Crystal; System; Method; Remark; Result
thermally activated atomic layer deposition of Ru on ruthenium (0001) from Ru(C6H6)(η⁴-1,3-cyclohexadiene), O2 and NH3 dosed in that order; doses: 10 Pa for 2 s then 100 Pa for 10 s then 100 Pa for 10 s, with 5 s purges, chd: 1,3-cyclohexadiene; a mean-field microkinetic model on optB88-vdW//rev-vdW-DF2 (worse than guessing on published processes); "this model missed its lab check; depends on steps whose barriers are unknown; the model has no sink for the precursor's carbon, so any that stays limits growth; self-limited growth"; net Ru loading per cycle at T = 400 °C 2.5 atoms/nm²
thermal RuSi ALD with RuF5 in the first half-cycle and SiH2Cl2 in the second on the Ru/Si-terminated RuSi(110) substrate (CsCl structure type); doses: 10 Pa for 2 s then 100 Pa for 10 s, with 5 s purges; a mean-field microkinetic model on rev-vdW-DF2 (worse than guessing on published processes); "this model missed its lab check; some by-products' volatility is assumed; saturation is unsure, as dense layers rebuild the surface; by-products leave only because the model's crowding weakens their binding; self-limited growth, off the film's composition; the amount may depend on the film's assumed reach"; "net Ru loading per cycle at T = 200 °C 11 atoms/nm²; net Si loading per cycle at T = 200 °C 16 atoms/nm²; net Ru loading per cycle at T = 300 °C 9.4 atoms/nm²; net Si loading per cycle at T = 300 °C 14 atoms/nm²; net Ru loading per cycle at T = 400 °C 19 atoms/nm²; net Si loading per cycle at T = 400 °C 29 atoms/nm²"